Relaxed structures from a DFT study of a P vacancy near the interface of Al2O3 on In-terminated InP(001)

They can include metastable forms and reference structures, such as a clean host or a free molecule. Learned potentials proposed many of the starting structures, and made any amorphous part.

A periodic cell (Al58H2In56O98P47, charge -3), relaxed in r2SCAN:
261
Lattice="11.8136 0 0 0 11.8136 0 0.3338 0.4991 31.6408" pbc="T T T"
In 6.463 5.712 0.015
In 0.493 0.148 0.078
In 8.988 3.056 0.142
O 7.861 10.851 0.098
In 2.759 3.31 0.231
In 11.497 6.305 0.164
In 6.045 0.064 0.411
In 8.907 9.24 0.896
In 2.926 9.112 1.014
P 4.501 4.779 1.534
P 7.391 1.802 1.683
P 10.268 4.665 1.685
P 1.52 1.734 1.819
P 1.337 7.433 1.83
P 7.292 7.508 1.755
P 10.619 10.801 1.843
P 4.535 10.675 2.034
In 5.872 3.3 3.14
In 8.939 0.329 3.199
In 11.799 3.221 3.191
In 3.036 6.091 3.215
In 8.822 6.116 3.252
In 11.832 9.134 3.312
In 2.947 0.354 3.396
In 5.956 9.017 3.369
P 4.511 1.813 4.73
P 10.334 1.804 4.732
P 1.514 4.65 4.672
P 7.348 4.67 4.724
P 10.328 7.611 4.697
P 7.476 10.601 4.668
P 4.386 7.613 4.759
P 1.517 10.584 4.782
In 5.968 0.256 6.174
In 11.806 0.281 6.203
In 2.974 3.224 6.224
In 8.852 3.235 6.235
In 11.845 6.148 6.169
In 5.901 6.153 6.233
In 8.891 9.116 6.207
In 2.964 9.118 6.28
P 7.399 1.733 7.677
P 1.482 1.753 7.659
P 4.431 4.69 7.697
P 10.345 4.718 7.664
P 1.469 7.618 7.674
P 7.38 7.662 7.654
P 4.469 10.622 7.659
P 10.345 10.603 7.664
In 2.964 0.276 9.155
In 8.879 0.267 9.179
In 5.932 3.221 9.185
In 11.822 3.235 9.17
In 2.94 6.152 9.19
In 8.849 6.187 9.169
In 5.906 9.125 9.175
In 11.803 9.108 9.162
P 4.447 1.743 10.613
P 10.338 1.766 10.619
P 1.461 4.703 10.65
P 7.378 4.724 10.641
P 4.431 7.63 10.614
P 10.322 7.649 10.627
P 1.456 10.616 10.57
P 7.386 10.604 10.616
In 2.896 9.1 12.05
In 5.945 0.295 12.127
In 11.811 0.273 12.119
In 2.965 3.204 12.125
In 8.919 3.296 12.145
In 8.829 9.113 12.129
In 5.86 6.158 12.192
In 11.773 6.174 12.178
P 1.458 1.756 13.543
P 4.434 10.546 13.451
P 7.409 1.822 13.558
P 4.32 4.733 13.644
P 7.402 7.614 13.614
P 1.429 7.716 13.557
P 10.242 10.665 13.553
P 10.432 4.624 13.684
In 2.971 12.046 14.885
In 5.874 3.26 15.04
In 11.634 9.089 15.013
In 5.884 9.152 15.026
In 8.885 0.399 15.123
In 8.964 6.155 15.121
In 2.444 5.895 15.195
In 0.446 3.435 15.376
P 1.368 10.68 16.336
P 4.553 1.54 16.404
P 4.455 7.51 16.356
P 7.195 10.818 16.458
P 10.477 1.714 16.618
P 7.43 4.598 16.589
P 10.471 7.534 16.659
In 2.846 9.023 17.491
In 8.756 9.129 17.471
In 2.887 2.974 17.613
In 6.244 6.456 17.859
In 0.315 0.374 18.15
In 8.851 2.967 18.105
In 1.941 5.577 18.172
In 5.963 0.412 18.375
O 1.519 7.614 18.395
O 7.263 8.077 18.56
O 1.529 1.889 18.88
O 7.732 1.382 19.12
O 4.452 3.19 19.175
O 2.5 9.984 19.329
H 9.473 3.993 19.353
O 8.545 10.185 19.383
O 3.488 5.925 19.718
O 4.284 0.551 19.767
Al 1.099 8.529 19.826
O 5.489 10.048 19.847
O 0.827 4.579 19.889
O 6.116 5.772 19.939
Al 7.05 9.241 19.877
Al 4.708 4.695 19.978
O 11.272 9.238 19.968
O 11.498 11.698 20.091
Al 1.139 2.879 20.258
Al 10.042 10.6 20.278
Al 3.854 10.689 20.259
Al 4.343 2.122 20.717
Al 7.939 1.375 20.917
O 11.94 7.119 20.861
O 11.412 2.435 21.018
O 6.225 2.107 21.132
O 2.36 8.269 21.128
Al 3.166 6.764 21.197
O 9.508 0.457 21.321
O 2.612 2.873 21.267
Al 0.493 5.522 21.31
O 7.173 8.191 21.373
Al 6.234 6.661 21.501
O 4.786 3.994 21.606
Al 10.916 8.392 21.58
Al 11.356 0.729 21.713
O 8.505 3.029 21.698
O 9.536 9.644 21.715
O 3.126 10.632 21.99
Al 10.243 3.247 22.099
Al 6.685 3.624 22.105
O 2.167 5.603 22.14
O 7.289 11.902 22.13
O 4.601 6.881 22.186
O 10.923 4.903 22.29
O 4.255 1.139 22.356
O 1.193 0.882 22.549
O 6.956 5.396 22.533
Al 3.089 4.029 22.593
O 9.807 7.403 22.648
Al 2.151 9.235 22.603
Al 8.404 8.583 22.694
O 0.333 9.136 22.688
Al 5.937 1.031 22.777
Al 8.938 11.467 22.971
Al 2.821 12.12 22.983
O 10.821 11.511 23.248
O 10.931 2.398 23.501
O 6.47 2.647 23.566
Al 10.26 5.988 23.568
O 1.594 3.708 23.768
O 2.857 8.089 23.805
Al 0.966 2.041 23.927
O 4.13 4.726 23.888
O 8.472 9.974 23.906
Al 3.78 6.537 23.966
O 7.543 7.681 24.039
Al 11.777 10.279 24.003
O 8.784 1.079 24.145
Al 7.296 5.962 24.2
O 1.779 10.345 24.287
O 8.964 5.164 24.426
O 2.756 1.232 24.532
O 6.108 0.408 24.577
O 11.689 6.343 24.577
Al 7.288 1.711 24.777
Al 1.149 5.075 24.858
O 5.219 6.79 24.942
Al 10.245 1.621 25.069
Al 8.115 8.938 25.307
Al 2.37 8.968 25.261
O 12.029 1.395 25.399
Al 5.027 4.638 25.402
O 6.785 4.778 25.412
O 2.573 5.926 25.404
O 10.967 9.564 25.408
O 6.304 9.548 25.61
O 9.399 7.592 25.771
Al 8.492 4.109 25.897
Al 11.325 7.754 25.854
Al 3.67 1.423 26.032
O 10.159 3.29 26.011
Al 6.043 11.239 26.044
O 4.588 3.003 26.132
Al 5.359 8.143 26.075
O 7.771 2.484 26.234
O 1.207 8.298 26.388
O 3.689 8.75 26.397
O 9.699 0.455 26.494
O 1.001 4.267 26.456
O 4.539 11.834 26.736
O 8.548 9.717 26.91
Al 10.231 10.51 26.872
Al 0.739 0.96 26.978
Al 2.588 5.078 27.139
O 4.474 5.336 27.053
Al 11.384 3.569 27.246
O 11.068 6.526 27.19
Al 9.304 6.64 27.243
O 12.048 11.162 27.239
O 2.372 1.449 27.292
O 6.528 7.459 27.279
O 8.626 5.042 27.438
O 6.907 12.071 27.406
Al 8.393 1.282 27.576
Al 2.564 8.075 27.76
Al 4.79 3.644 27.89
O 11.532 1.975 28.047
O 1.9 6.41 28.119
Al 5.524 6.325 28.296
Al 7.628 8.852 28.262
O 3.044 3.789 28.376
O 10.785 9.423 28.417
Al 5.356 12.165 28.514
O 4.863 2.073 28.624
Al 12.057 6.123 28.554
O 4.12 7.544 28.574
O 6.141 4.621 28.658
O 8.821 7.467 28.669
O 6.068 9.689 28.652
O 8.539 2.672 28.751
O 11.642 4.421 28.823
Al 0.386 10.359 28.772
Al 3.043 1.92 28.927
Al 7.87 4.254 28.904
O 1.973 9.513 28.87
O 9.191 12.124 29.039
O 3.659 11.94 29.322
Al 10.648 1.21 29.412
Al 5.148 8.558 29.59
Al 9.992 8.402 29.677
O 11.449 7.107 29.802
O 8.457 9.543 29.768
O 6.098 7.095 29.947
O 11.776 11.699 29.901
Al 2.999 10.505 29.975
Al 8.01 11.211 29.983
O 6.417 12.04 30.004
O 1.727 2.149 30.14
Al 0.558 3.489 30.173
O 8.127 4.844 30.602
O 10.902 2.475 30.721
O 4.15 9.384 30.729
H 4.28 2.972 30.893
O 1.274 4.741 31.186
O 10.366 8.457 31.426
O 2.097 10.853 31.433

A periodic cell (Al58H2In56O98P47, charge -3), relaxed in r2SCAN:
261
Lattice="11.8136 0 0 0 11.8136 0 0.3338 0.4991 31.6408" pbc="T T T"
In 6.457 5.705 0.01
In 0.497 0.139 0.077
In 8.989 3.053 0.145
O 7.867 10.845 0.098
In 2.761 3.305 0.233
In 11.505 6.294 0.166
In 6.052 0.056 0.414
In 8.911 9.23 0.893
In 2.925 9.103 1.004
P 4.503 4.77 1.535
P 7.396 1.794 1.685
P 10.272 4.656 1.686
P 7.294 7.498 1.75
P 1.524 1.724 1.817
P 1.342 7.423 1.83
P 10.623 10.791 1.842
P 4.535 10.662 2.028
In 5.875 3.291 3.143
In 8.945 0.319 3.2
In 11.801 3.208 3.193
In 3.039 6.082 3.219
In 8.824 6.107 3.251
In 11.835 9.124 3.312
In 2.951 0.342 3.396
In 5.957 9.006 3.367
P 4.515 1.801 4.729
P 10.339 1.792 4.735
P 1.518 4.637 4.672
P 7.353 4.659 4.724
P 10.332 7.599 4.696
P 7.48 10.589 4.665
P 4.392 7.602 4.761
P 1.522 10.571 4.781
In 5.974 0.245 6.176
In 11.812 0.266 6.205
In 2.978 3.21 6.226
In 8.856 3.224 6.238
In 5.905 6.141 6.236
In 11.847 6.134 6.171
In 8.896 9.105 6.208
In 2.968 9.105 6.283
P 1.489 1.736 7.661
P 7.404 1.721 7.681
P 4.437 4.674 7.697
P 10.35 4.705 7.667
P 1.474 7.602 7.675
P 7.385 7.65 7.653
P 4.474 10.611 7.657
P 10.352 10.588 7.666
In 2.972 0.261 9.162
In 8.889 0.255 9.183
In 5.936 3.207 9.194
In 11.827 3.216 9.172
In 2.945 6.133 9.193
In 8.851 6.176 9.172
In 5.912 9.116 9.175
In 11.807 9.089 9.167
P 4.454 1.726 10.622
P 10.348 1.75 10.625
P 7.381 4.715 10.646
P 4.437 7.618 10.609
P 10.325 7.633 10.633
P 1.467 10.593 10.573
P 7.395 10.591 10.614
P 1.471 4.679 10.651
In 11.82 0.245 12.124
In 5.963 0.281 12.134
In 2.971 3.183 12.139
In 8.928 3.288 12.149
In 2.906 9.077 12.059
In 8.834 9.104 12.138
In 11.774 6.144 12.174
In 5.865 6.16 12.196
P 4.461 10.515 13.451
P 1.47 1.721 13.553
P 7.423 1.813 13.559
P 4.317 4.735 13.643
P 7.409 7.607 13.627
P 1.427 7.687 13.554
P 10.239 10.661 13.559
P 10.452 4.597 13.694
In 2.996 12.008 14.879
In 5.909 3.29 15.021
In 11.608 9.048 14.994
In 8.971 6.13 15.118
In 5.899 9.144 15.066
In 8.958 0.465 15.155
In 2.405 5.844 15.186
In 0.39 3.306 15.423
P 1.412 10.58 16.296
P 4.566 1.562 16.356
P 4.483 7.47 16.387
P 7.229 10.847 16.452
P 7.483 4.565 16.599
P 10.617 1.547 16.715
P 10.457 7.529 16.663
In 2.899 8.988 17.543
In 8.771 9.159 17.485
In 2.879 2.92 17.603
In 6.31 6.436 17.852
In 9.02 2.933 18.067
In 1.987 5.522 18.111
In 6.04 0.564 18.276
O 1.506 7.579 18.383
In 0.968 11.686 18.535
O 7.312 8.06 18.572
O 1.637 1.778 18.951
O 7.788 1.433 19.116
O 4.474 3.19 19.162
O 2.628 10.319 19.185
H 9.535 4.018 19.322
O 8.541 10.19 19.416
O 3.491 5.923 19.693
O 4.469 0.57 19.773
Al 0.833 8.191 19.834
O 0.847 4.532 19.891
O 6.128 5.769 19.936
Al 7.065 9.208 19.897
Al 4.718 4.699 19.96
O 11.167 9.13 19.954
O 5.47 9.889 19.95
Al 1.168 2.828 20.258
Al 10.034 10.6 20.313
Al 3.976 10.741 20.271
O 11.607 11.554 20.256
Al 4.396 2.138 20.715
Al 7.965 1.382 20.908
O 11.815 7.011 20.908
O 11.437 2.396 21.014
O 2.262 8.277 20.984
O 6.259 2.124 21.145
Al 3.154 6.792 21.148
O 9.538 0.444 21.308
O 2.638 2.859 21.276
Al 0.498 5.429 21.336
O 7.202 8.159 21.394
Al 6.232 6.656 21.493
O 4.798 3.996 21.592
Al 10.841 8.373 21.634
O 8.529 3.025 21.705
Al 11.379 0.712 21.776
O 9.52 9.652 21.761
O 3.135 10.618 21.956
Al 10.262 3.209 22.092
Al 6.71 3.629 22.112
O 2.172 5.615 22.114
O 4.584 6.9 22.148
O 7.313 11.907 22.126
O 4.277 1.109 22.347
O 10.923 4.861 22.323
O 6.947 5.401 22.545
Al 2.12 9.231 22.512
O 1.221 0.868 22.572
Al 3.105 4.033 22.574
O 9.769 7.386 22.69
Al 8.372 8.58 22.733
O 0.309 9.109 22.672
Al 5.96 1.032 22.774
Al 8.94 11.455 22.979
Al 2.843 12.094 22.99
O 10.819 11.501 23.285
O 10.958 2.349 23.482
O 6.481 2.653 23.572
Al 10.249 5.961 23.582
O 2.826 8.076 23.721
O 1.6 3.714 23.752
Al 1.006 2.033 23.94
O 4.135 4.729 23.87
Al 3.777 6.538 23.931
O 8.457 9.977 23.933
Al 11.78 10.259 24.004
O 8.792 1.082 24.142
O 7.526 7.685 24.078
Al 7.277 5.965 24.216
O 1.781 10.339 24.245
O 8.947 5.16 24.438
O 2.777 1.227 24.534
O 6.121 0.407 24.576
O 11.684 6.332 24.573
Al 7.299 1.711 24.78
Al 1.154 5.074 24.852
O 5.213 6.792 24.915
Al 10.262 1.606 25.062
Al 2.369 8.945 25.2
Al 8.113 8.937 25.334
O 12.049 1.409 25.41
Al 5.018 4.636 25.392
O 6.774 4.777 25.426
O 2.577 5.934 25.383
O 10.969 9.554 25.407
O 6.306 9.552 25.623
O 9.402 7.589 25.781
Al 8.491 4.104 25.901
Al 11.323 7.747 25.851
Al 3.678 1.42 26.04
O 10.167 3.287 25.996
Al 6.049 11.242 26.046
O 4.583 3.005 26.126
Al 5.363 8.138 26.06
O 7.774 2.481 26.24
O 1.213 8.292 26.349
O 3.686 8.744 26.34
O 1.011 4.266 26.447
O 9.707 0.45 26.488
O 4.547 11.834 26.74
O 8.557 9.717 26.925
Al 10.239 10.507 26.873
Al 0.745 0.959 26.988
O 4.473 5.339 27.041
Al 2.593 5.081 27.132
Al 11.391 3.566 27.235
O 11.075 6.522 27.19
Al 9.311 6.633 27.249
O 12.051 11.159 27.234
O 2.379 1.446 27.298
O 6.54 7.453 27.263
O 8.636 5.034 27.441
O 6.914 12.07 27.407
Al 8.401 1.277 27.576
Al 2.568 8.085 27.721
Al 4.793 3.646 27.882
O 11.532 1.975 28.046
O 1.907 6.421 28.102
Al 5.531 6.325 28.279
Al 7.64 8.847 28.272
O 3.05 3.793 28.372
O 10.797 9.414 28.416
O 4.131 7.561 28.529
Al 5.365 12.17 28.517
O 4.87 2.076 28.617
O 6.146 4.62 28.642
Al 12.069 6.122 28.552
O 8.827 7.46 28.676
O 6.086 9.683 28.661
O 8.549 2.666 28.753
O 11.656 4.418 28.813
O 1.984 9.518 28.844
Al 0.392 10.358 28.768
Al 3.051 1.923 28.932
Al 7.873 4.246 28.904
O 9.197 12.117 29.035
O 3.671 11.942 29.327
Al 10.648 1.212 29.412
Al 5.148 8.552 29.578
Al 10.005 8.395 29.68
O 11.458 7.099 29.803
O 8.472 9.538 29.775
O 6.084 7.082 29.938
O 11.78 11.7 29.894
Al 3.004 10.501 29.964
Al 8.017 11.206 29.984
O 6.426 12.041 30.004
O 1.729 2.147 30.137
Al 0.561 3.487 30.17
O 8.122 4.836 30.602
O 10.904 2.476 30.718
O 4.146 9.371 30.717
H 4.274 2.97 30.883
O 1.277 4.739 31.182
O 10.379 8.45 31.429
O 2.094 10.84 31.419

A periodic cell (Al58H2In56O98P47, charge -3), relaxed in r2SCAN:
261
Lattice="11.8136 0 0 0 11.8136 0 0.3338 0.4991 31.6408" pbc="T T T"
In 6.439 5.713 0.003
In 0.479 0.16 0.064
In 8.98 3.072 0.15
O 7.867 10.86 0.078
In 2.741 3.318 0.226
In 11.501 6.303 0.155
In 6.056 0.064 0.414
In 8.904 9.243 0.88
In 2.915 9.118 0.996
P 4.508 4.757 1.552
P 7.412 1.788 1.702
P 10.287 4.658 1.697
P 1.533 1.721 1.819
P 1.355 7.418 1.835
P 7.307 7.494 1.756
P 10.628 10.785 1.849
P 4.55 10.652 2.033
In 8.963 0.309 3.226
In 11.819 3.203 3.213
In 5.893 3.283 3.163
In 3.058 6.079 3.238
In 8.84 6.104 3.264
In 11.847 9.116 3.321
In 2.969 0.336 3.401
In 5.974 8.997 3.383
P 1.552 4.616 4.704
P 7.386 4.642 4.748
P 10.361 7.582 4.721
P 7.507 10.567 4.699
P 4.544 1.777 4.752
P 10.373 1.77 4.767
P 4.427 7.581 4.795
P 1.552 10.553 4.795
In 6.003 0.222 6.213
In 11.853 0.239 6.242
In 0.072 6.12 6.201
In 8.93 9.081 6.247
In 3.016 3.178 6.265
In 8.889 3.204 6.269
In 5.949 6.118 6.275
In 2.998 9.088 6.31
P 1.546 1.684 7.714
P 7.448 1.689 7.722
P 4.49 4.637 7.739
P 10.406 4.668 7.698
P 1.516 7.58 7.719
P 7.446 7.607 7.711
P 10.407 10.546 7.713
P 4.515 10.575 7.702
In 3.02 0.2 9.241
In 8.946 0.222 9.222
In 5.987 3.169 9.25
In 11.886 3.182 9.21
In 2.994 6.098 9.228
In 8.939 6.137 9.23
In 5.955 9.073 9.218
In 11.861 9.056 9.242
P 7.459 10.541 10.646
P 4.485 1.704 10.687
P 10.433 1.696 10.668
P 1.526 4.643 10.7
P 7.487 4.649 10.696
P 10.436 7.549 10.73
P 4.489 7.563 10.658
P 1.536 10.52 10.687
In 6.017 0.237 12.148
In 11.918 0.24 12.211
In 2.992 3.162 12.23
In 9.053 3.235 12.217
In 5.946 6.091 12.203
In 2.932 8.932 12.187
In 8.911 9.048 12.158
In 11.904 6.069 12.326
P 4.49 10.483 13.45
P 7.517 1.742 13.569
P 7.465 7.555 13.636
P 10.348 10.569 13.58
P 1.484 1.764 13.71
P 4.442 4.668 13.681
P 10.564 4.508 13.841
P 1.619 7.462 13.813
In 3.077 11.999 14.916
In 11.749 8.988 15.032
In 5.959 9.13 15.016
In 8.983 0.323 15.133
In 5.98 3.161 15.058
In 8.994 6.065 15.131
In 2.988 5.754 15.649
In 0.248 3.086 15.826
P 1.465 10.601 16.311
P 4.663 1.462 16.418
P 7.248 10.783 16.432
P 4.632 7.594 16.533
P 7.504 4.534 16.618
P 10.411 7.555 16.647
P 10.495 1.309 16.875
In 2.926 3.022 17.386
In 8.796 9.196 17.53
In 0.605 5.713 17.599
In 2.867 8.971 17.604
In 6.408 6.422 17.915
In 8.954 2.871 18.095
O 1.352 7.696 18.322
In 6.028 0.382 18.362
In 0.973 11.767 18.534
O 7.363 8.079 18.64
O 1.595 1.916 18.797
O 7.733 1.392 19.128
O 4.316 3.307 19.07
O 2.617 10.366 19.2
H 9.558 3.974 19.294
O 8.529 10.271 19.412
O 3.458 6.058 19.595
O 4.367 0.666 19.76
O 0.73 4.596 19.777
Al 0.78 8.266 19.822
O 5.536 10.134 19.829
Al 4.593 4.807 19.88
O 6.105 5.772 19.939
Al 7.073 9.284 19.902
O 11.109 9.205 19.954
Al 1.114 2.914 20.146
Al 10.019 10.683 20.318
Al 3.946 10.838 20.272
O 11.607 11.621 20.265
Al 4.312 2.243 20.652
Al 7.92 1.427 20.909
O 11.742 7.066 20.862
O 11.414 2.446 20.964
O 2.203 8.333 20.965
O 6.202 2.188 21.098
Al 3.091 6.83 21.06
O 2.551 2.918 21.214
Al 0.446 5.476 21.245
O 9.51 0.497 21.307
O 7.107 8.239 21.402
O 4.716 4.045 21.511
Al 6.161 6.702 21.475
Al 10.785 8.427 21.619
O 8.489 3.075 21.665
Al 11.357 0.788 21.784
O 9.459 9.712 21.756
Al 10.232 3.255 22.039
O 2.106 5.652 22.038
O 3.138 10.653 21.962
Al 6.645 3.692 22.055
O 4.51 6.955 22.112
O 7.262 11.966 22.111
O 4.218 1.196 22.32
O 10.886 4.908 22.274
Al 3.04 4.087 22.514
O 6.886 5.453 22.524
Al 2.083 9.272 22.499
O 1.197 0.902 22.567
Al 5.901 1.107 22.735
O 9.713 7.431 22.667
Al 8.316 8.631 22.73
O 0.263 9.153 22.654
Al 8.901 11.496 22.967
Al 2.821 12.142 22.977
O 10.779 11.546 23.292
O 10.928 2.366 23.422
O 6.44 2.714 23.527
Al 10.218 5.999 23.543
O 1.564 3.757 23.727
O 2.778 8.111 23.706
O 4.093 4.775 23.814
Al 0.988 2.075 23.921
Al 3.744 6.585 23.879
O 8.409 10.024 23.932
Al 11.743 10.296 23.992
O 8.746 1.134 24.114
O 7.485 7.725 24.074
Al 7.249 6.001 24.192
O 1.742 10.37 24.231
O 8.915 5.197 24.405
O 2.745 1.261 24.526
O 11.646 6.37 24.548
O 6.068 0.469 24.55
Al 7.251 1.771 24.742
Al 1.12 5.112 24.828
O 5.167 6.825 24.891
Al 10.231 1.634 25.02
Al 2.332 8.977 25.187
Al 8.08 8.973 25.332
O 12.017 1.463 25.388
Al 4.971 4.695 25.352
O 6.736 4.816 25.399
O 2.55 5.959 25.362
O 10.935 9.583 25.394
O 6.271 9.593 25.617
O 9.368 7.622 25.771
Al 11.29 7.778 25.835
Al 8.457 4.138 25.872
Al 3.652 1.461 26.025
O 10.133 3.317 25.961
Al 5.331 8.17 26.041
Al 6.016 11.29 26.016
O 4.544 3.054 26.094
O 7.734 2.518 26.214
O 1.181 8.323 26.339
O 3.654 8.776 26.325
O 0.975 4.302 26.424
O 9.678 0.478 26.452
O 4.519 11.873 26.726
O 8.533 9.747 26.922
Al 10.213 10.539 26.859
Al 0.716 0.996 26.962
O 4.446 5.379 27.023
Al 2.565 5.113 27.106
Al 11.356 3.595 27.208
O 11.047 6.55 27.172
Al 9.283 6.659 27.233
O 6.513 7.487 27.246
O 12.019 11.196 27.217
O 2.35 1.476 27.283
O 8.61 5.058 27.42
O 6.887 12.101 27.387
Al 8.378 1.304 27.541
Al 2.545 8.117 27.707
Al 4.769 3.684 27.849
O 11.502 2.005 28.025
O 1.885 6.451 28.085
O 3.024 3.824 28.347
Al 5.507 6.353 28.262
Al 7.627 8.87 28.268
O 10.784 9.435 28.403
Al 12.046 6.146 28.529
O 4.111 7.597 28.517
Al 5.348 12.209 28.504
O 4.847 2.113 28.589
O 6.128 4.647 28.618
O 8.541 2.687 28.724
O 8.808 7.479 28.668
O 6.085 9.707 28.68
Al 0.371 10.392 28.75
O 11.634 4.442 28.794
O 1.965 9.555 28.83
Al 3.028 1.957 28.911
Al 7.853 4.263 28.885
O 9.177 12.132 29.003
O 3.656 11.976 29.319
Al 10.618 1.242 29.391
Al 5.132 8.574 29.574
Al 9.996 8.412 29.669
O 11.441 7.111 29.792
O 8.47 9.556 29.771
O 6.055 7.094 29.935
O 11.758 11.732 29.881
Al 2.989 10.533 29.953
Al 8 11.224 29.961
O 6.415 12.079 29.995
O 1.712 2.175 30.126
Al 0.54 3.512 30.15
O 8.102 4.837 30.594
O 10.884 2.5 30.704
O 4.127 9.398 30.707
H 4.256 3.023 30.849
O 1.258 4.756 31.175
O 10.378 8.464 31.42
O 2.084 10.865 31.417
